First-principles data

La2GaN3 (space group C2/c) by r2SCAN+rVV10 → net magnetic moment μ 0.00 Bohr magnetons per atom
Zn4B6O12Se (space group I-43m) by DFT (r2SCAN) → G-modulus 89 GPa, modulus of elasticity in tension 231 GPa